Simulation summary

We ran GGA-PBEsol on orthorhombic MnZnF₄ (Pnc2, No. 30) (remark: not the ground state) and found that its shear modulus (Hill average) is 26.96 GPa, its Young's modulus (Hill average) is 73.66 GPa, its largest spin moment on one atom is 4.315 μB, its energy relative to the P-1 structure is -1.21 meV/atom, its Poisson's ratio (Hill average) is 0.366 and its longitudinal speed of sound in a polycrystal is 5.324 km/s.
When cubic BeZrIrAl (F-43m, No. 216) is calculated with WC, the shear modulus (Hill average) is 55.34 GPa, the Young's modulus (Hill average) is 150.1 GPa, the elastic constant C11 is 211.4 GPa, the elastic constant C12 is 155.4 GPa and the elastic constant C44 is 87.17 GPa.
When chalcopyrite CuAlS₂ (I-42d, No. 122) is calculated with GGA-PBEsol, the shear modulus (Hill average) is 35.42 GPa, the Young's modulus (Hill average) is 93.99 GPa, the elastic constant C11 is 118.8 GPa, the elastic constant C12 is 73.84 GPa and the elastic constant C13 is 76.77 GPa.
We ran GGA-PBEsol on tetragonal BiSF (P4/nmm, No. 129) (lattice fixed to that of YSF) and found that its shear modulus (Hill average) is 59.64 GPa, its Young's modulus (Hill average) is 159.6 GPa, its elastic constant C11 is 229.7 GPa, its elastic constant C12 is 133.6 GPa and its elastic constant C13 is 126.9 GPa.